We ran HSE06 on r2SCAN+rVV10 geometries on Hf₀.₂₅Zr₀.₇₅O₂ (monoclinic, P21/c) (zero stress, one Zr₂₄Hf₈O₆₄ special quasirandom structure (SQS)) (remark: not checked against measurements) and found that its energy relative to the polar orthorhombic Pca2_1 phase is -63.9 meV per formula unit.
We ran PBEsol on HSE06 geometries on Cl on C's site next to a vacancy of Si in 4H-SiC (space group P63mc) (4H polytype, charge 0, spin 1/2, on the hexagonal site of C and the quasi-cubic site of Si, about C1 symmetry) and found that its net unpaired spin on all carbon atoms combined is 0.91 electrons, its net unpaired spin on all chlorine atoms combined is 0.01 electrons and its net unpaired spin on all silicon atoms combined is 0.07 electrons.
We ran HSE06 ΔSCF on r2SCAN+rVV10 geometries on a Cl atom (in Cl3Hf; bonded to Hf; Cl-Hf 2.30 Å) of the adsorbed product of the step HfCl4 → HfCl3* + Cl* on bare Ge(100) slab with p(2×2) dimer buckling (coverage 0.78 × 10¹⁴ cm⁻²) (remark: not checked against measurements; the product may have lower forms; less sure, as electrons probably drifted into a level that the hole pulls down) and found that its Cl 2p3/2 XPS chemical shift referenced to the Cl atom bonded to Hf in the free HfCl₄ molecule is -1.83 eV.
We ran a collision-limit estimate on CCSD(T)//PBE0-D3(BJ) on the gas-phase reaction Se(OSiMe3)2 → Se(OSiMe3) + OSiMe3 (remark: not checked against measurements) and found that its log10(k∞,max/s⁻¹) at 200 °C is -13.0, its log10(k∞,max/s⁻¹) at 300 °C is -7.2 and its log10(k∞,max/s⁻¹) at 400 °C is -3.1.
We ran r2SCAN+rVV10 on the etch step CF3I(g) → CF3 (on 2 Mg and 1 O) + I (on 2 Mg) (CF3I breaking its C-I bond) on bare MgO(100) slab (simulation cell of 1.41 nm²) and found that its scissile I–C bond length in the transition structure is 2.76 angstrom and its lower bound on the magnitude of the TS imaginary frequency is 267 cm-1.
We ran B2GP-PLYP-D3(BJ)//ωB97X-D3(BJ) on the gas-phase dissociation Nb(OMe)2 → Nb(OMe) + OCH3 (remark: not checked against measurements) and found that its BDE at 0 K is 5.37 eV.
We ran ωB97M-V//r2SCAN+rVV10 on the reaction NH2* + triazole → C2H2N3* + NH3 (triazole = 1,2,4-triazole) on amorphous Si₃N₄ surface with 4.3 NH₂ nm⁻² and 4.3 NH nm⁻² (A = 1.16 nm² per cell) (remark: r2SCAN+rVV10 missed its lab check on barriers; a lower path may exist; its edge-sharing tetrahedra may be unusually reactive; one patch of a glass that a learned potential made; the slab has a lower form) and found that its transition-state energy relative to the adsorbed state is 1.42 eV and its TS energy relative to separated reactants is 0.31 eV.
We ran RPBE on r2SCAN+rVV10 geometries on one Sb atom on suspended single-layer 1H-WS₂ with two vertically aligned S vacancies, one per face (remark: the same calculation in r2SCAN+rVV10 missed its lab check) and found that its E_TS − E_free atom for penetration through the sheet is 3.18 eV and its ΔE_TS for passing through the sheet (ref. adatom on pristine sheet) is 3.09 eV.
When Ta in place of one Al atom in the top plane of the Al-terminated γ-TiAl(110) surface (indices of the four-atom cell) is calculated with r2SCAN+rVV10 on rescaled rev-vdW-DF2 geometries (remark: the same calculation in rev-vdW-DF2 missed its lab check on pure metals; the slab may have a lower magnetic state), the formation energy of substitutional Ta on the Al site (referenced to the elemental solids) is 1.91 eV and the E_segr from a like site at 5.5 Å depth to this site (negative if exothermic) is 0.69 eV.
We ran r2SCAN+rVV10 on polar o-ZrO₂ (Pca2_1) with a cation sublattice that is 12.5% Ta and 3.12% vacant, the vacancies compensating the Ta (stress-free, one SQS (Zr₂₇Ta₄O₆₄), homogeneous switching, polar layers become spacers and spacers become polar) and found that its mean distance moved by the anions relative to the cations is 0.569 angstrom and its average dynamical charge per anion along the switching path is -1.96 e.
We ran RPBE//rev-vdW-DF2 on SiH₃ on Si/Ir(111) at an Si precoverage of 7.8 atoms/nm² (in-plane cell area 1.03 nm²) (remark: the same calculation in rev-vdW-DF2 missed its lab check on clean surfaces) and found that its ΔE_form (ref. SiH₄(g) and H₂(g)) is -0.45 eV.
We ran LAK on r2SCAN geometries on an In atom (neighbours O at 2.05, 2.07, 2.10, 2.17 and 2.35 Å; nearest metal Zn at 2.91 Å; 4.66 Å from the defect) at interstitial H (charge 0; as H on metal; nearest metals Zn at 1.7 Å, Ga at 2.0 Å, Zn at 3.3 Å, Zn at 3.7 Å and In at 3.7 Å) in low-density amorphous structure of InGaZnO₄ at 4.75 grams per cubic centimetre (remark: a learned potential made the glass; the structure isn't a minimum in HSE06; this form is never the stable one in HSE06) and found that its s-orbital spin population in the atom's PAW sphere is -0.002 electrons, its p-orbital spin population in the atom's PAW sphere is -0.003 electrons and its local d spin magnetization in the PAW sphere is 0.002 electrons.
We ran harmonic transition-state theory on optB88-vdW//rev-vdW-DF2 on the reaction H2* + Cl* → HCl* + H* on Ru(0001) precovered with 6.9 Cl per nm² (1.02 nm² cell) (remark: the same calculation in rev-vdW-DF2 missed its lab check on clean surfaces' barriers) and found that its log₁₀(k_1/s⁻¹), forward step, per site with θ = 1 for each adsorbed reactant, T = 200 °C is -1.8, its log₁₀(k_1/s⁻¹), forward step, per site with θ = 1 for each adsorbed reactant, T = 300 °C is 0.1 and its log₁₀(k_1/s⁻¹), forward step, per site with θ = 1 for each adsorbed reactant, T = 400 °C is 1.4.
When an In atom (bonded to 6 O at 2.01 to 2.45 Å; 0.7 Å into the amorphous SiO2 from the interface) in a stack of amorphous SiO2 on amorphous InGaZnO4 is calculated with HSE06 ΔSCF (remark: atoms' shifts narrowly missed their lab check; one small model of the interface; includes this model's interface dipole), the In 3d BE shift (reference: mean peak position inside the amorphous InGaZnO₄ film) is 1.09 eV.
When the gas-phase oxidative addition of HCl to Ir(Me-amd)(CO)₂ to give IrH(Me-amd)Cl(CO)₂ (Me-amd: N,N'-dimethylacetamidinate) is calculated with r2SCAN-D4//ωB97X-D3(BJ) (remark: the same calculation in ωB97M-V missed its lab check on transition metals' reaction enthalpies; the path may end in a higher isomer of the product), the enthalpy of reaction at 298 K is -79.8 kJ/mol.
When the vapor-phase conversion of Zn(C₂H₅)₂ and OH into Zn(C₂H₄)(C₂H₅) and H₂O by an abstraction mechanism is calculated with transition-state theory with Eckart tunneling on ωB97M-V//ωB97X-D3(BJ) (remark: in ωB97M-V at 300 °C it's limited by collisions, so only an upper bound; overstated, as the saddle lies below the reactants), the common logarithm of the high-pressure limiting rate coefficient in cm³ molecule⁻¹ s⁻¹ at 100 °C is -9.2, the common logarithm of the high-pressure limiting rate coefficient in cm³ molecule⁻¹ s⁻¹ at 200 °C is -9.2, the common logarithm of the high-pressure limiting rate coefficient in cm³ molecule⁻¹ s⁻¹ at 300 °C is -9.2 and the common logarithm of the high-pressure limiting rate coefficient in cm³ molecule⁻¹ s⁻¹ at 400 °C is -9.1.
When a recoiling Al atom in Al₂O₃ (structure: corundum, PKA coordination: 6 O, cell: 190 atoms, temperature: 0 K, recoil angle to a bond axis: ~3° (away from that neighbor), angle from head-on to a bonded neighbor: 14°, angle to c axis: 61°, impact parameter: 0.5 Å (O atom 1.9 Å ahead), recoil energy: 29.7 eV, one trajectory) is calculated with r2SCAN molecular dynamics, the E_kin of the PKA at 3.92 fs is 25.29 eV, the E_kin of the PKA at 4.76 fs is 22.40 eV, the E_kin of the PKA at 7.77 fs is 8.82 eV, the E_kin of the PKA at 10.79 fs is 4.42 eV, the E_kin of the PKA at 16.36 fs is 3.16 eV and the E_kin of the PKA at 25.21 fs is 1.37 eV.
When the gas-phase insertion MoOCl4 + SiF2 → MoO(SiClF2)Cl3 is calculated with ωB97X-D3(BJ), the length of the reacting Mo–Cl bond in the first reactant is 2.27 angstrom, the Mayer's bond order for the reacting molybdenum-chlorine bond in the first-listed reactant is 1.09 and the Hirshfeld atomic charge on molybdenum in reactant 1 is 0.82 e.
We ran r2SCAN+rVV10 on an O atom (in C6H20Hf2N3O3; bonded to 2 Hf) of the adsorbed product of the step Hf-O-H* + Hf(NMe2)4 → Hf-O-Hf(NMe2)3* + HNMe2 (earlier: HfCl4 binds at O-H and loses Cl as HCl, then H2O replaces the grafted group's Cl with OH, releasing HCl (three times)) on α-cristobalite SiO₂(101) slab with single (Q3) silanols at a coverage of 4.9 nm⁻² (coverage 0.61 × 10¹⁴ cm⁻²) (remark: the product may have lower forms) and found that its shortest O–Hf bond length is 1.92 angstrom, its largest bonded O–Hf distance is 2.01 angstrom and its height above the topmost non-hydrogen atom of the adsorbate-free surface is 1.9 angstrom.
When Sn₅La₂ (space group Cmmm) (r2SCAN-relaxed structure, a < c < b) is calculated with PBEsol + Boltzmann transport with a constant relaxation time (remark: the same calculation in r2SCAN missed its lab check on Hall coefficients for a constant mean free path; a component's sign depends on the scattering that is assumed; so anisotropic that a polycrystal's value can lie far from the mean), the ordinary R_H (B ∥ a, B → 0, 295 K) is -1.45 ×10⁻¹⁰ m³/C, the low-field ordinary Hall constant at 295 K for a field applied along the b direction (positive if hole-like) is -1.42 ×10⁻¹⁰ m³/C, the weak-field ordinary Hall constant at 295 K for a c-axis field (positive if hole-like) is 4.23 ×10⁻¹⁰ m³/C and the directional mean of the ordinary Hall coefficient for ω_cτ ≪ 1 at 295 K (R_H < 0 for electrons) is 0.452 ×10⁻¹⁰ m³/C.
When an O atom (bonded to 2 In and 2 Zn; 2.94 Å from the defect) at an O vacancy holding one H (charge -1; as H on metal; the missing O was bonded to 3 In and 1 Ga; nearest metals In at 1.6 Å, In at 1.7 Å, In at 2.5 Å, In at 3.3 Å and In at 3.4 Å) in amorphous In-Ga-Zn oxide (In:Ga:Zn = 4:1:1) is calculated with r2SCAN (remark: such values missed their lab check; a learned potential made the glass; it may ionize in a larger cell; metals trap two of the electrons, and in HSE06 such forms are almost never as stable as charge +1), the ¹⁷O NMR quadrupolar coupling parameter C_Q is -1.96 MHz and the asymmetry parameter η of the electric field gradient tensor is 0.44.
We ran HSE06 ΔSCF on r2SCAN+rVV10 geometries on an F atom (bonded to Si of the surface; one of 3 alike) of reacted ClF3 (split into Cl (on Si) and 3 × F (on Si)) on OH/H-terminated Si(100)-(2×1) (one of each per dimer, all OH on the same side of the dimer row) (coverage 0.85 × 10¹⁴ cm⁻²) (remark: not checked against measurements; other products may be lower) and found that its chemical shift ΔE_b of the F 1s photoelectron line against its mean position for the different Cl-bonded F atoms in ClF₃ vapour is -3.56 eV.
We ran CCSD(T)//ωB97X-D3(BJ) on the Cl⁻ + GeCl(NH₃)⁺ ion-pair channel of gas-phase GeCl₂(NH₃) under electron impact (remark: not checked against measurements) and found that its reaction threshold energy from thermochemistry at 0 K is 6.90 eV.
We ran HSE06 + Boltzmann transport with a constant mean free path on Sc5Si3 (space group P63/mcm) (r2SCAN structure) (remark: not checked against measurements) and found that its orbital MR (B ⊥ I, Bλ = 100 T nm, three-axis average) is 2.1 %, its orbital MR (B ⊥ I, Bλ = 1000 T nm, three-axis average) is 46 %, its longitudinal orbital magnetoresistance Δρ/ρ at Bℓ = 100 T nm, averaged over three axes is 0.60 % and its longitudinal orbital magnetoresistance Δρ/ρ at Bℓ = 1000 T nm, averaged over three axes is 12 %.